DFT results

- SrRh2 (space group P63/mmc), (10-10) slab, 14.0 Å thick: HSE06 work function φ 2.5 eV
- MnCoNiSe3, two-dimensional crystal: r²SCAN (remark: doubtful) work function φ 5.2 eV